Simulation summary

According to r2SCAN ΔSCF on r2SCAN+rVV10 geometries, a surface Zr atom (bonded to 6 O, and to O of the adsorbate; 1.3 Å below the adsorbate-free surface's top heavy atom) beside intact adsorbed H2O2 on clean monoclinic ZrO2(-111) surface (adsorbed at a surface density of 0.75 × 10¹⁴ per cm²) (remark: its lab check passed, but had no case like this; at best metastable, as a reacted form is lower; less sure for a transition metal in a compound) has a XPS chemical shift of Zr 3d5/2 from the substrate component of 0.00 eV, a Zr 3d5/2 initial-state shift vs. the substrate line of -0.08 eV and a final-state contribution to the Zr 3d5/2 core-level shift relative to the substrate peak of 0.08 eV.